Calculations on an O atom (bonded to 4 In; 3.07 Å from the defect) at interstitial H (charge -1; as H on metal; nearest metals In at 1.9 Å, In at 2.0 Å, Zn at 2.7 Å, In at 3.2 Å and In at 3.4 Å) in amorphous indium-zinc oxide (5:1 In:Zn) with LAK on r2SCAN geometries (remark: such values missed their lab check; a learned potential made the glass; usually not the lowest form at this charge; the sign means little, as η is near 1) yield a ¹⁷O quadrupole coupling C_Q (eQV_zz/h) of -1.91 MHz.

With r²SCAN, we obtain for an O atom (bonded to 2 In and 1 Ga; 2.91 Å from the defect) at an O vacancy (charge +2; the missing O was bonded to 3 In; nearest metals In at 2.3 Å, In at 2.6 Å, Ga at 2.9 Å, In at 3.3 Å and Ga at 3.4 Å) in amorphous indium-gallium oxide (2:1 In:Ga) (remark: such values missed their lab check; a learned potential made the glass; the sign means little, as η is near 1) a ¹⁷O quadrupole coupling C_Q (eQV_zz/h) of -4.93 MHz and an asymmetry parameter η of the electric field gradient tensor of 0.93.

With r²SCAN, we obtain for an O atom (bonded to 2 Ga and 1 Zn at 1.83 to 1.90 Å) (the lower in coupling of 2 such) in amorphous gallium-zinc oxide (1:1 Ga:Zn) (defect-free quenched configuration #8) (remark: such values missed their lab check; a learned potential made the glass; the sign means little, as η is near 1) a ¹⁷O quadrupole coupling C_Q (eQV_zz/h) of -3.48 MHz and an asymmetry parameter η of the electric field gradient tensor of 0.97.

With LAK on r2SCAN geometries, we obtain for an O atom (bonded to 4 In; 2.84 Å from the defect) at an O vacancy holding two H (charge +2; as one H on metal and a hydroxyl; the missing O was bonded to 3 In; nearest metals In at 2.2 Å, In at 2.3 Å, In at 2.4 Å, In at 3.2 Å and In at 3.2 Å) in In2O3 in the amorphous phase (remark: such values missed their lab check; a learned potential made the glass) a ¹⁷O quadrupole coupling C_Q (eQV_zz/h) of -2.05 MHz.